Computed values

Formula  Method  ETS − EIS, with the adsorbed reactant as initial state [eV]
the reaction MoO(OH)* → MoO* + OH* on Mo(321)  RPBE//rev-vdW-DF2  0.58
surface reaction CH₃NH_ads → CH₃_ads + NH_ads over Ru(10-11)  RPBE//rev-vdW-DF2  1.32